When ordered Cd<sub>0.25</sub>Hg<sub>0.75</sub>F<sub>2</sub> (space group Pm) is calculated with HSE06, the theoretical VBM–CBM gap is 3.11 eV.

When ordered In<sub>0.5</sub>Ga<sub>0.25</sub>Al<sub>0.25</sub>As (space group I-4) is calculated with rev-vdW-DF2, the volume per atom is 26.4 A^3/atom.